Simulation summary

PET-OMat-S (machine-learned potential) predicts that Al₈In (space group I4/mmm) has a Hill-averaged shear modulus GH of 18.26 GPa, an isotropic Young's modulus in the Voigt–Reuss–Hill (VRH) scheme of 50.05 GPa, a C11 of 85.70 GPa, a C12 of 56.90 GPa, a C13 of 50.88 GPa and a C33 of 90.12 GPa.
PET-OMAD-S (machine-learned potential) predicts that RbAg₃Mg₄Sb₄ (space group I4mm) has a Hill-averaged shear modulus GH of 11.18 GPa, an isotropic Young's modulus in the Voigt–Reuss–Hill (VRH) scheme of 28.01 GPa, a highest phonon frequency at q = 0 for the cell used in the calculation of 317.1 1/cm, a Hill-averaged Poisson ratio of 0.253, a polycrystalline longitudinal sound velocity of 2.725 km s⁻¹ and a S-wave velocity of the polycrystalline material of 1.567 km s⁻¹.
SevenNet-l3i5 (machine-learned potential) gives Ba2SrCaSe4 (space group P2/m) a Hill-averaged shear modulus GH of 19.06 GPa, an isotropic Young's modulus in the Voigt–Reuss–Hill (VRH) scheme of 48.96 GPa, a Hill-averaged Poisson ratio of 0.284, a polycrystalline longitudinal sound velocity of 3.744 km s⁻¹, a S-wave velocity of the polycrystalline material of 2.056 km s⁻¹ and a Debye temperature derived from elastic moduli of 212.6 K.
MACE-MPA-0 (machine-learned potential) gives Al₄SiGe₃O₁₄ (space group R-3m) a Hill-averaged shear modulus GH of 65.17 GPa, an isotropic Young's modulus in the Voigt–Reuss–Hill (VRH) scheme of 178.2 GPa, a C11 of 312.3 GPa, a C12 of 129.9 GPa, a C13 of 185.4 GPa and a C33 of 437.2 GPa.